formula  symmetry  theory  remark  result
Sr<sub>6</sub>PdAu<sub>2</sub>N  P2<sub>1</sub>/c, #14  r2SCAN  -  Sr 4d PDOS at E<sub>F</sub> (states/eV/Sr atom) 0.63; Pd 4d PDOS at E<sub>F</sub> (states/eV/Pd atom) 0.055; Au 5d PDOS at E<sub>F</sub> (states/eV/Au atom) 0.034; N 2p PDOS at E<sub>F</sub> (states/eV/N atom) 0.28
BaCuZnSn<sub>2</sub>  I-4m2, #119  r2SCAN  -  real part of the dielectric constant at a wavelength of 633 nm 6.6; imaginary part of the dielectric constant at a wavelength of 633 nm 17
AuSn<sub>2</sub>Se  R-3m, #166  r²SCAN+rVV10  metallic, and in good metals electrons carry most of the heat  ratio of bulk to shear moduli (K/G) 3.01; longitudinal sound velocity 3.32 km/s; transverse elastic wave velocity v<sub>t</sub> 1.59 km/s; average speed of sound 1.79 km/s; Debye temp. 185 K; minimum lattice contribution to the thermal conductivity 0.44 W/m·K
ZnMn<sub>3</sub>N<sub>2</sub>  P6<sub>3</sub>/mmc, #194  r2SCAN  -  magnetic moment per atom 0.00 μ_B/atom
Mg<sub>3</sub>IrPt<sub>2</sub>In<sub>3</sub>  P-62m, #189  r2SCAN  -  electron occupation of the 5p subshell per indium atom 2.5; DOS-weighted average of E − E<sub>F</sub> over occupied In 5p states -3.44 eV
AgPd<sub>2</sub>(PO<sub>4</sub>)<sub>2</sub>  Fddd, #70  r2SCAN  -  Ag magnetic moment 0.31 μ_B; Pd magnetic moment 0.16 μ_B
MgTiPt<sub>2</sub>Sb<sub>2</sub>  I-42d, #122  r2SCAN  -  hole eff. mass (ab plane) 0.92 m₀; m<sub>h</sub>* (∥ c) 0.63 m₀
RbKSb2O4  C2  r2SCAN  -  E<sub>form</sub> -1.64 eV atom⁻¹
MgNi<sub>4</sub>Sb  F-43m, #216  r2SCAN  -  minimum Ni–Ni interatomic distance 2.40 Å; minimum Mg–Ni interatomic distance 2.82 Å; minimum Ni–Sb interatomic distance 2.82 Å
LaGaC  C2/m, #12  r2SCAN  metallic, and in good metals electrons carry most of the heat  ratio of bulk to shear moduli (K/G) 1.57; longitudinal sound velocity 4.87 km/s; transverse elastic wave velocity v<sub>t</sub> 2.86 km/s; average speed of sound 3.17 km/s; Debye temp. 345 K; minimum lattice contribution to the thermal conductivity 0.79 W/m·K
Ni<sub>9</sub>IrZn<sub>2</sub>  P4/mmm, #123  r2SCAN  -  mean Bader charge on nickel atoms -0.01 e; mean Bader charge on iridium atoms -0.50 e; mean Bader charge on zinc atoms 0.31 e
RbNp<sub>3</sub>O<sub>9</sub>  Pm, #6  r2SCAN  -  m<sub>e</sub>*[010] 0.98 m₀; [101]-direction electron mass 1.7 m₀
SrMg14VO16  Pmmm  r²SCAN+U  -  minimum Mg–O interatomic distance 1.94 Å; minimum V–O interatomic distance 2.02 Å; minimum Sr–O interatomic distance 2.17 Å
FePtPaO<sub>6</sub>  P-31c, #163  r²SCAN+U  -  average volume per atom 12.0 Å3/atom
MnPd2Cu  P4/mmm  r2SCAN  -  Mn 3d PDOS at E<sub>F</sub> (states/eV/Mn atom) 0.18; Pd 4d PDOS at E<sub>F</sub> (states/eV/Pd atom) 0.13; Cu 3d PDOS at E<sub>F</sub> (states/eV/Cu atom) 0.085
RbTl4I5  Immm  r²SCAN + SOC  -  r2SCAN-calculated gap including spin-orbit effects 2.29 eV